First-principles data

Within HSE06, a neutral In interstitial in InGa4AlSb6 (P2) (24-atom cell, from the pure elements) (remark: doubtful: it includes the strain energy of another functional's geometry) is found to have an E$_{form}$ of 2.7 eV.
Within PBEsol, a neutral lanthanum vacancy (next to 3 Bi and 3 Te) in Bi$_3$La$_8$SeTe$_4$ (R-3m) (32 atoms per supercell, pure elements as reference) is found to have an E$_{form}$ of 2.6 eV.
A neutral native oxygen interstitial in tetragonal perovskite NbO$_3$Sr (I4/mcm) (30 atoms per supercell, pure elements as reference) was studied in r2SCAN+rVV10, where its E$_{form}$ equals -2.9 eV.
Within vdW-DF2, a neutral Ga vacancy (site 4 of 6) in Ga8N7P (Cm) (32-atom cell, from the pure elements) (remark: doubtful: it includes the strain energy of another functional's geometry) is found to have an E$_{form}$ of 1.1 eV.
A neutral Pd vacancy (site 3 of 5) in ZrPd14Au (P4/mmm) (32-atom cell, from the pure elements) was studied in MACE-MPA-0 (machine-learned potential), where its E$_{form}$ equals 1.3 eV.
Within HSE06, neutral antisite indium on the aluminum sublattice in AlAs$_6$In$_5$ (P-1) (48 atoms per supercell, pure elements as reference) (remark: doubtful: it includes the strain energy of another functional's geometry) is found to have an E$_{form}$ of 0.2 eV.
Within PBEsol, a neutral sulfur vacancy (site 3 of 3) in Hg$_3$S$_3$Se$_5$Zn$_5$ (P3m1) (48 atoms per supercell, pure elements as reference) is found to have an E$_{form}$ of 1.7 eV.
Within r2SCAN, a neutral gallium vacancy (4-fold site) in Ca$_2$Ga$_3$Ir$_4$Zn (P-4m2) (30 atoms per supercell, pure elements as reference) (remark: doubtful: it includes the strain energy of another functional's geometry) is found to have an E$_{form}$ of 3.1 eV.
A neutral selenium vacancy (next to 1 Hg and 3 Zn) in HgSe$_2$Te$_3$Zn$_4$ (Cm) (30 atoms per supercell, pure elements as reference) was studied in r2SCAN+rVV10, where its E$_{form}$ equals 1.9 eV.
Within r2SCAN, a neutral Cu interstitial in antifluorite Mg2Ge (Fm-3m) (24-atom cell, Ge-rich) is found to have an E$_{form}$ of 1.2 eV.
Within r2SCAN+D3(BJ), a neutral native lanthanum interstitial in La$_2$ScTe$_6$Y$_3$ (P-1) (36 atoms per supercell, pure elements as reference) is found to have an E$_{form}$ of 2.0 eV.
A neutral Ti vacancy (site 2 of 2) in Ti3FeS6 (P-31c) (40-atom cell, from the pure elements) was studied in r2SCAN, where its E$_{form}$ equals 4.3 eV.